DFT results

compound & symmetry & functional & result \\
\hline
PbP$_{2}$N$_{4}$ & Ama2 & r2SCAN & mass density 6.19 g/cm³; formation energy with respect to competing phases -91 meV/atom; cohesion energy 4.52 eV/atom \\
Mn$_{5}$HgTl$_{2}$Rb$_{2}$Te$_{8}$ & P2$_{1}$2$_{1}$2 & r2SCAN+rVV10 & mass density 6.00 g/cm³; formation energy with respect to competing phases 16 meV/atom; cohesion energy 3.12 eV/atom \\
K$_{4}$TeAt$_{2}$ & I4/mmm & r2SCAN & mass density 3.68 g/cm³; formation energy with respect to competing phases 58 meV/atom \\
K3V5O14 & P31m & r2SCAN+rVV10 & mass density 3.14 g/cm³; formation energy with respect to competing phases -8 meV/atom; cohesion energy 5.63 eV/atom \\
BeIr2Se4 & Fd-3m & r2SCAN & mass density 8.75 g/cm³; formation energy with respect to competing phases 99 meV/atom; cohesion energy 4.46 eV/atom \\
Ru$_{3}$O$_{8}$ & Pmma & r2SCAN & mass density 5.47 g/cm³; formation energy with respect to competing phases 112 meV/atom; cohesion energy 4.66 eV/atom; DOS at E$_{F}$ 0.37 per eV per atom \\
Cd$_{2}$YKTe$_{4}$ & P$\bar{3}$m1 & r2SCAN+rVV10 & mass density 5.12 g/cm³; formation energy with respect to competing phases 35 meV/atom; cohesion energy 3.30 eV/atom \\
2H-BaNiO3 & P63/mmc & r2SCAN+U & mass density 6.13 g/cm³ \\
Cs2SrSiS4 & I-42m & r2SCAN & mass density 3.37 g/cm³; formation energy with respect to competing phases 128 meV/atom; cohesion energy 3.95 eV/atom \\
FeF4 & Fdd2 & r2SCAN+U & mass density 3.64 g/cm³; formation energy with respect to competing phases 38 meV/atom \\
Mg2PbN & Cmcm & r2SCAN & mass density 6.05 g/cm³; formation energy with respect to competing phases 94 meV/atom; cohesion energy 3.27 eV/atom; DOS at E$_{F}$ 0.18 per eV per atom \\
Be$_{2}$MgP$_{2}$ & P$\bar{3}$m1 & r2SCAN+rVV10 & mass density 2.44 g/cm³; formation energy with respect to competing phases -89 meV/atom; cohesion energy 3.92 eV/atom \\
Cu$_{2}$YO$_{4}$ & C2/c & r2SCAN+U & mass density 6.11 g/cm³; formation energy with respect to competing phases -43 meV/atom \\
YCo2B2 & I4/mmm & PBEsol & mass density 6.63 g/cm³; formation energy with respect to competing phases -37 meV/atom; DOS at E$_{F}$ 0.31 per eV per atom \\
InTlTe$_{2}$ & R3m & r2SCAN+rVV10 & mass density 6.42 g/cm³; cohesion energy 2.83 eV/atom \\
Mg5V6O10F2 & P4/mmm & r2SCAN+U & mass density 4.46 g/cm³; formation energy with respect to competing phases 67 meV/atom \\